- ZrIr4Be [I4/mmm]: DFT-r2SCAN density 17.28 g/cm³, energy above competing phases 12 meV/atom, cohesive energy 7.05 eV/atom, states at Fermi level 0.48 per eV per atom
- orthorhombic MgBeH4 [#63]: DFT-r2SCAN density 1.16 g/cm³, energy above competing phases 12 meV/atom, cohesive energy 2.64 eV/atom
- AgMnCrO4 [Imma]: DFT-r2SCAN density 5.91 g/cm³, energy above competing phases 86 meV/atom, cohesive energy 4.72 eV/atom
- Bi2Sn2Se2S3 [Pnma]: r2SCAN+rVV10 density 6.37 g/cm³, energy above competing phases 33 meV/atom, cohesive energy 3.41 eV/atom
- tetragonal As (arsenic) [#140]: DFT-PBE density 5.82 g/cm³, energy above competing phases 238 meV/atom, cohesive energy 2.73 eV/atom, states at Fermi level 0.41 per eV per atom [observed: As (R-3m): cohesive energy = 3.14 eV per atom (sublimation energy); As (phase not stated): density = 5.72 g/cm³ (293 K, one allotrope, not named)]
- Ra2BaTeO6 [R-3]: DFT-r2SCAN density 7.66 g/cm³, energy above competing phases -24 meV/atom, cohesive energy 4.86 eV/atom
- tetragonal Rb2AgMnCl6 [#139]: DFT-PBE density 3.31 g/cm³, energy above competing phases -9 meV/atom, cohesive energy 3.01 eV/atom, states at Fermi level 0.06 per eV per atom
- monoclinic BiRe2O6 [#15]: DFT-r2SCAN density 10.26 g/cm³, energy above competing phases -12 meV/atom, cohesive energy 5.44 eV/atom, states at Fermi level 0.25 per eV per atom
- monoclinic NaMgCrF6 [#5]: r2SCAN+U density 3.21 g/cm³
- monoclinic Cs4Cd2Br3Cl5 [#6]: DFT-r2SCAN density 3.57 g/cm³, energy above competing phases 36 meV/atom, cohesive energy 2.91 eV/atom
- monoclinic SrNi3O6 [#12]: DFT-r2SCAN density 4.91 g/cm³, cohesive energy 4.79 eV/atom
- LaGaO3 [Cmcm]: DFT-r2SCAN density 7.07 g/cm³, energy above competing phases 184 meV/atom, cohesive energy 5.84 eV/atom [observed: LaGaO3 (perovskite, Pnma): density = 7.208 g/cm³ (from unit-cell volume)]